Computed values

## Y3Sc2AlN6 in C2/m, neutral N vacancy (site 1 of 2), 36-atom cell
r²SCAN results
mean outward displacement of first-shell atoms from the defect site: 0.089 angstrom
largest displacement of a host atom: 0.215 angstrom

## Zr10AlSnSb4 in I422
GGA-PBEsol results
single-crystal elastic constant C33: 195.7 GPa
single-crystal elastic constant C44: 38.17 GPa
Poisson's ratio (Voigt–Reuss–Hill average): 0.295

## Co6Ga5Ge(010) surface in Cmmm, 12.1-Å-thick slab
GGA-PBEsol results
N(E) within ~0.2 eV of EF: 0.560 states/eV per atom
max. atomic spin moment ms: 0.000 μB

## Fe4MnSi7 in C2/m, far pair
TPSS results
N(E) within ~0.4 eV of EF: 0.382 states/eV per atom
spin polarization ratio near the Fermi energy: 10.36 %
total magnetic moment per cell: 7.519 μB
max. atomic spin moment ms: 3.166 μB

## Y2MnGa3(10-10) surface in P63/mmc, 9.5-Å-thick slab
GGA-PBEsol results
surface energy per unit area: 1.3 J/m²

## Zn3S2Se(110) surface in Cmc21, 7.6-Å-thick slab
GGA-PBEsol results
conduction band minimum below the vacuum level: 3.6 eV

## HfZr4Se7Te3 in P3m1, Bi-on-Zr substitution (BiZr) (site 1 of 4), dopant: Bi, 25%
rVV10 results
N(E) within ~0.4 eV of EF: 0.311 states/eV per atom

## MgYNiCu in F-43m
r²SCAN results
lattice parameter a: 6.528 angstrom
volumetric mass density: 5.623 g/cm3
avg. NN distance rNN: 2.827 angstrom
closest atom–atom distance: 2.827 angstrom

## Zr2FeSi2 in P4/mbm
GGA-PBEsol results
remark: doubtful: the cell is unstable against strain in DFT
single-crystal elastic constant C11: -12.20 GPa
single-crystal elastic constant C12: 401.2 GPa
single-crystal elastic constant C13: 121.7 GPa
single-crystal elastic constant C33: 276.2 GPa
single-crystal elastic constant C44: 128.1 GPa

## HfS3 in P21/m, Ga-on-S substitution (GaS) (site 2 of 3), sublattice concentration 1/24
r2SCAN+SOC results
remark: doubtful: it includes the strain energy of another functional's geometry
substitution energy E_sub: 1.3 eV

## CsCl-type LuCd in Pm-3m, (110) surface, 15.3 Å film
HSE results
N(E) within ~0.2 eV of EF: 0.741 states/eV per atom

## BaYNO(100) surface in Pca21, 3.6-Å-thick slab
r²SCAN results
surface energy per unit area: 0.8 J/m²

## FeB-type TiSi(110) surface in Pnma, 6.3-Å-thick slab
HSE results
N(E) within ~0.2 eV of EF: 0.432 states/eV per atom

## K5AuBi2 in R-3m, Cs-on-K substitution (CsK) (next to 6 Bi and 8 K), sublattice concentration 1/20
HSE results
lattice parameter a: 6.082 angstrom
unit-cell edge length c: 29.69 angstrom
average distance from the impurity site to the 14 nearest atoms: 4.005 angstrom
relative variation of the volume per atom: 1.174 %

## alpha-GaBr2(001) surface, 15.0-Å-thick slab
GGA-PBEsol results
E_vac − E_VBM: 6.5 eV

## CdHg3S2Se2 in Amm2
GGA-PBEsol results
incompressibility: 56 GPa